DFT results

hafnium gold gallium nitride (Hf4AuGaN2) (P-6m2) was studied in r²SCAN, where its ε_2^inter(3 eV) equals 12 and its ε_2^inter(5 eV) equals 5.4.